{"compound": "Σ15 (5-12)[11-2] symmetric tilt grain boundary in bcc Mo", "method": "RPBE", "remark": "the same calculation in r2SCAN missed its lab check", "excess energy of the grain boundary per unit area [J/m2]": 1.930}
{"compound": "the reaction H2O2* → 2 OH* on Ni(111)", "method": "harmonic transition-state theory on optB88-vdW//rev-vdW-DF2", "remark": "the same calculation in rev-vdW-DF2 missed its lab check on barriers; the saddle is mainly another motion than the bond's breaking", "log10(k1/s⁻¹), forward step, T = 200 °C": 12.6, "log10(k1/s⁻¹), forward step, T = 300 °C": 12.6, "log10(k1/s⁻¹), forward step, T = 400 °C": 12.7, "log10 of the backward rate constant in site⁻¹ s⁻¹ at 300 °C and unit coverages": -17.6, "log₁₀ of the surface reaction probability per collision from the gas phase at 300 °C": 0.0}